Computed values

- monoclinic ScMoO₄F(1 1 0) surface [C2/m], 10.5 Å film: LDA EA 5.26 eV
- triclinic AgBSe₂ [P1̄], isolated sheet, 1 layer: r²SCAN+D3(BJ) EA 3.97 eV
- Hf₃ZrS₂Se₆, isolated sheet: SCAN+rVV10 EA 5.07 eV
- triclinic CsInBr₃(0 1 0) surface [P1̄], 22.5 Å film: TPSS EA 2.94 eV
- monoclinic ScPb₂BiO₆(0 1 0) surface [P2₁/c], 11.7 Å film: HISS+SOC EA 3.97 eV
- rhombohedral RaRhF₆(112̄0) surface [R3̄m], 3.8 Å film: r²SCAN EA 6.32 eV
- monoclinic SnPtO₄ [C2/m], isolated sheet, 2 layers: rVV10 EA 5.61 eV
- orthorhombic CdSiN₂(0 1 0) surface [Pna2₁], 13.3 Å film: r²SCAN EA 3.92 eV
- Zn5SSe2Te2 [I-4m2], (100) surface, 8.2 Å film: HISS+SOC EA 3.22 eV
- rhombohedral RbBrF₂(112̄0) surface [R3̄m], 4.6 Å film: optB88-vdW EA 3.13 eV
- tetragonal RaZnPF(1 0 0) surface [P4/nmm], 8.3 Å film: SOGGA EA 2.56 eV
- 12H-CdI2 [P-3m1], sheet, 1 layer: r²SCAN+D4 EA 3.74 eV